DFT results

Formula & Space group & System & Method & Result \\
\hline
WPtAl intermetallic & #119 & Ge dopant on an Al site (next to 6 Pt and 6 W), substituted fraction x = 1/8 & DFT-PBEsol & energy of substitution 0.8 eV \\
Fe3Al & Fm-3m & - & PBEsol+DMFT & largest persistent d-electron local moment in the paramagnet 2.207 Bohr magnetons; maximum instantaneous local moment of a d shell 2.537 Bohr magnetons \\
InSbTe$_2$ & #166 & (10$\bar{1}$0) surface plane, film 5.1 angstroms in thickness & DFT-PBEsol & surface energy per unit area 0.3 J m⁻² \\
iron aluminum silicide (Fe$_4$Al$_3$Si) & #123 & In dopant on an Al site (14-fold site), substituted fraction x = 1/12 & DFT-PBEsol & a-axis lattice constant 2.819 Å; lattice constant c 11.44 Å; ⟨d⟩ from the doped site to its 14 NNs 2.684 Å; change in average atomic volume 1.999 % \\